Simulation summary

* AuTeH [P-1], Bi substituting for Te, 1 in 12: optPBE-vdW (remark: doubtful: it includes the strain energy of another functional's geometry) substitutional energy 0.49 eV
* CaMnIn4Se8 [No. 160], gallium substitutional on indium (6-fold site), 1 out of 8: PBEsol (remark: doubtful) substitutional energy 0.26 eV
* stannite-type CCdTS, manganese substitutional on tin, 1 out of 4: HSE06 (remark: doubtful: it includes the strain energy of another functional's geometry) substitutional energy 0.56 eV
* RhSnS [No. 2], selenium substitutional on sulfur, 1 out of 12: r²SCAN substitutional energy 0.24 eV